AgHf2(PO4)3 (R-3c), (11-26) surface by r2SCAN (remark: perhaps lowered by a distortion) -> surface energy γ 1.1 J m-2
CaI2 on WSSe by r2SCAN+rVV10 with HSE06 band edges (remark: this method failed a lab check: barrier for holes) -> Ev(WSSe) - Ev(CaI2) 1.87 eV
ErYAl2O6 (Pmc2_1, #26) by r2SCAN (remark: without LO-TO splitting) -> highest-frequency Γ mode without LO–TO splitting 738 1/cm
δ-NbN(100) contact to BaNiF6(11-20) by r2SCAN+rVV10 with HSE06 band edges (remark: this method failed a lab check: a barrier's change between two metals on one substrate) -> electron injection barrier 0.494 eV, hole injection barrier 3.49 eV
XeIF7(110)/Cu2ZnSnS4(001) heterojunction, fit 2 by r2SCAN+rVV10 with HSE06 band edges -> Ev(XeIF7) - Ev(Cu2ZnSnS4) -0.229 eV, Ec(XeIF7) - Ec(Cu2ZnSnS4) 3.13 eV
Sn(100)/Ta-terminated TaN(10−12) (tungsten carbide type) stack by r2SCAN+rVV10 -> ideal work of separation (W_sep) 2.86 J m-2, θc 0 deg, interfacial separation 2.02 Å
MgO(100)/CaH2(001) heterojunction by r2SCAN+rVV10 with HSE06 band edges -> Ev(MgO) - Ev(CaH2) -1.11 eV, Ec(MgO) - Ec(CaH2) 1.45 eV
MoP(0001) contact to PdS2(001) by r2SCAN+rVV10 with HSE06 band edges (remark: this method failed a lab check: a barrier's change between two metals on one substrate) -> electron injection barrier 0.454 eV, hole injection barrier 0.452 eV
Ti3Mo on amorphous ZrO2 by r2SCAN with HSE06 band edges (remark: a learned potential made the glass; doubtful) -> hole injection barrier 4.14 eV
Nb4O5 (P42/nmc) by r2SCAN -> magnetic moment per atom 0.0 μ_B/atom
TiTe2(0001) contact to KI(100) by r2SCAN+rVV10 with HSE06 band edges (remark: this method failed a lab check: a barrier's change between two metals on one substrate) -> electron injection barrier 3.56 eV, hole injection barrier 1.15 eV
NiAl(110)/ferroelectric orthorhombic HfO2(110) interface by r2SCAN+rVV10 -> d_min (film–substrate) 1.81 Å, potential step due to the interface dipole 1.62 eV
P-4m2 InGaP2(100) [zincblende (110)] on I-42d CuInSe2(110) by r2SCAN+rVV10 with HSE06 band edges -> Ev(InGaP2) - Ev(CuInSe2) -0.165 eV, Ec(InGaP2) - Ec(CuInSe2) 0.874 eV
KH(100)/ZnSb(100) heterojunction by r2SCAN+rVV10 with HSE06 band edges -> Ev(KH) - Ev(ZnSb) -0.551 eV
IrO2(110) contact to SrTiO3(100), fit 2 by r2SCAN+rVV10 with HSE06 band edges (remark: this method failed a lab check: a barrier's change between two metals on one substrate) -> electron injection barrier 0.804 eV, hole injection barrier 2.53 eV
ZnIn2Se4(100)/InP(100) interface by r2SCAN+rVV10 -> d_min (film–substrate) 2.29 Å, potential step due to the interface dipole 0.987 eV
InHf3N2 (P6_3/mmc, #194) by r2SCAN (remark: the crystal is unstable) -> negative of the reaction energy with solid Cu 0.15 eV per Cu atom
R-3m PtCoO2(0001) on P4/nmm PrSF(001) by r2SCAN+rVV10 with HSE06 band edges (remark: this method failed a lab check: a barrier's change between two metals on one substrate; 4f levels left out) -> electron injection barrier 0.221 eV, hole injection barrier 1.86 eV
P42/nmc Zn3P2(100) on I-42d CuGaSe2(110) by r2SCAN+rVV10 -> separation work 1.36 J m-2, d_min (film–substrate) 2.25 Å, potential step due to the interface dipole -0.122 eV
Pm-3m Sc3InN(110) on P21/c LaTaO4(100) by r2SCAN+rVV10 -> d_min (film–substrate) 1.98 Å, potential step due to the interface dipole 0.605 eV
SrZnF4(001)/GaP(100) interface by r2SCAN+rVV10 -> separation work 0.996 J m-2, d_min (film–substrate) 2.07 Å, potential step due to the interface dipole -1.82 eV
2D heterostructure BN/antimonene by HSE06 with r2SCAN's spin-orbit shift -> calculated bandgap of antimonene 1.47 eV, calculated bandgap of BN 5.65 eV
Si2CN4(100)/RuSi(100) heterojunction by r2SCAN+rVV10 with HSE06 band edges -> Ev(Si2CN4) - Ev(RuSi) -2.27 eV, Ec(Si2CN4) - Ec(RuSi) 2.80 eV
BaMg2Sb2(10-11)/InI(010) heterojunction by r2SCAN+rVV10 with HSE06 band edges -> Ev(BaMg2Sb2) - Ev(InI) 0.429 eV, Ec(BaMg2Sb2) - Ec(InI) 0.179 eV
Ru(0001) contact to GaAs(110), fit 3 by r2SCAN+rVV10 with HSE06 band edges (remark: this method failed a lab check: a barrier's change between two metals on one substrate) -> electron injection barrier 0.330 eV, hole injection barrier 0.976 eV [expt.: Ru on GaAs: Schottky barrier for electrons = 0.87 eV (300 K, n-type, highest reported value)]
Ag(111)/BaCO3(100) interface by r2SCAN+rVV10 -> d_min (film–substrate) 2.50 Å, potential step due to the interface dipole 0.911 eV
SrTl(110) contact to AlP(110) by r2SCAN+rVV10 with HSE06 band edges (remark: this method failed a lab check: a barrier's change between two metals on one substrate) -> electron injection barrier 0.532 eV, hole injection barrier 1.73 eV
Cu2MgSiS4(010)/tetragonal ZrO2(101) heterojunction, fit 2 by r2SCAN+rVV10 with HSE06 band edges -> Ev(Cu2MgSiS4) - Ev(ZrO2) 2.91 eV, Ec(Cu2MgSiS4) - Ec(ZrO2) 0.323 eV
ferroelectric orthorhombic HfO2(210)/MgTiO3(01-12) interface, fit 2 by r2SCAN+rVV10 -> separation work 2.06 J m-2, d_min (film–substrate) 1.89 Å, potential step due to the interface dipole 0.431 eV
YNi2(111) contact to BP(110) by r2SCAN+rVV10 with HSE06 band edges (remark: this method failed a lab check: a barrier's change between two metals on one substrate) -> electron injection barrier 1.28 eV, hole injection barrier 0.668 eV
NaHF2(01-12)/BaSnO3(110) interface by r2SCAN+rVV10 -> separation work 0.947 J m-2, d_min (film–substrate) 2.16 Å, potential step due to the interface dipole -1.21 eV
HfGeO4(112)/InGaSb2(100) [zincblende (110)] interface by r2SCAN+rVV10 -> separation work 0.927 J m-2, d_min (film–substrate) 1.87 Å, potential step due to the interface dipole 1.34 eV